Simulation summary

Calculations on polar Pca2₁ Hf<sub>0.5</sub>Zr<sub>0.5</sub>O<sub>2</sub> with cation-site Sc and anion-site F fractions of 3.12% and 1.56% respectively (zero stress, single Zr<sub>16</sub>Hf<sub>15</sub>ScO<sub>63</sub>F SQS, single domain, axis 1 ∥ long axis, axis 3 ∥ P (fluorite reference)) with r2SCAN+rVV10 (remark: not checked against measurements) yield a second-order elastic constant C44 of 92 GPa, a second-order elastic constant C55 of 94 GPa and a second-order elastic constant C66 of 132 GPa.
With ωB97M-V/C-PCM//B3LYP-D4, we obtain for the aqueous oxidation of the Si-B bond of SiH2(OH)-BH3⁻ (a cluster model of boron-doped silicon) by H2SO5 (3 extra explicit H2O, preassociated etchant at 1 mol/L, multistep oxidation) (remark: this method missed its lab check; probably too high, as this functional overestimates saddles with a long O-O bond) a Gibbs energy of the fourth transition state relative to the separated reactants (B-O forms, Si-B breaks, O-O breaks and 2 H transfers, 25 °C) of 53.0 kJ/mol.
Calculations on a Zn atom (bonded to 4 O; 3.90 Å from the defect) at interstitial H (charge -1; as a hydroxyl; nearest metals Zn at 2.4 Å, Zn at 2.5 Å, Zn at 2.6 Å, Zn at 2.6 Å and Zn at 2.8 Å) in amorphous Ga-Zn-O with Ga:Zn = 1:5 with r2SCAN (remark: such values missed their lab check; a learned potential made the glass; it may ionize in a larger cell; metals trap two of the electrons, and in HSE06 such forms are almost never as stable as charge +1; includes a lasting rearrangement of the glass; the sign means little, as η is near 1) yield a ⁶⁷Zn quadrupole coupling constant (C_Q) of 24.3 MHz and an electric-field-gradient (EFG) asymmetry η of 0.96.
Calculations on a neutral Te atom on Si's site in clean germanium-terminated silicon (001) surface, 2×1 (lateral cell area of 2.36 nm²) with r2SCAN+rVV10 yield a d<sub>mean</sub> of the Te–host bonds, Te in the 2nd atomic layer of 2.67 angstrom, an average length of the Te–host bonds in the third atomic layer, in the trough between dimer rows of 2.67 angstrom, an average Te bond length to host neighbours, layer 4 (between dimer rows) of 2.66 angstrom, a mean Te-host bond distance (Te in the 6th atomic layer) of 2.63 angstrom and a mean nearest-neighbour Te–host distance in the ninth atomic layer of 2.65 angstrom.
With LAK on r2SCAN geometries, we obtain for an H atom (neighbours Ga at 1.54 Å (which has 3 O); nearest O at 2.64 and 2.77 Å) at an O vacancy with one H 2.3 Å away (charge 0; as H on metal; the missing O was bonded to 2 Ga and 1 Zn; the metals nearest to the vacant site are Ga at 1.6 Å, Zn at 2.6 Å, Ga at 2.9 Å, Zn at 3.4 Å and Ga at 3.4 Å) in amorphous In-Ga-Zn oxide (In:Ga:Zn = 2:3:1) (remark: a learned potential made the glass; this form is never the stable one in HSE06) a s-channel spin population in the atom's projector augmented-wave sphere of 0.010 electrons.
Calculations on an ordered monolayer of the thiol C7H8S (R-SH → RS* + H*, R = benzyl, H* on a surface anion) on bare (001)-oriented monoclinic WO<sub>3</sub> surface with optB88-vdW on rev-vdW-DF2 geometries (remark: not checked against measurements; a small difference, which magnifies errors; at one density or more, protons moved, so the layer isn't quite the equation's product) yield a ΔE per added molecule (1.84 → 3.69 molecules/nm², ΔE < 0 favorable) of -1.8 eV.
With detailed balance with unit sticking on rev-vdW-DF2, we obtain for Ni(iPr-amd)2 adsorbed on Al-terminated NiAl(100) (iPr-amd: N,N'-diisopropylacetamidinate) (remark: this method missed its lab check on binding energies; an adsorbed state has a lower form, perhaps behind a barrier; some starts fell apart, so it may be short-lived) a log10 of the rate constant for desorption in s⁻¹ at 200 °C of 7.9, a log10 of the rate constant for desorption in s⁻¹ at 300 °C of 9.9 and a log10 of the rate constant for desorption in s⁻¹ at 400 °C of 11.3.
With r2SCAN+rVV10//rev-vdW-DF2, we obtain for Al(C<sub>2</sub>H<sub>5</sub>)(ad) + H(ad) → Al(ad) + C<sub>2</sub>H<sub>6</sub>(ad) on Al/Ru-terminated RuAl(110) (remark: this method puts whole depositions too far uphill; the slab's lower magnetic state isn't used) a ΔE<sub>r</sub> (each adsorbed species calculated separately) of 0.47 eV.